Computed values

r2SCAN predicts that S₃Sc₄ in Cmmm has a states at the Fermi level per eV per atom of its element (Sc 3d) of 0.72 and a states at the Fermi level per eV per atom of its element (S 3p) of 0.041.